DFT results

Ruddlesden-Popper Sr2FeO4, moments aligned ↑↑↓↓ / LDA (remark: doubtful) / energy relative to the parallel start 142.6 meV per Fe atom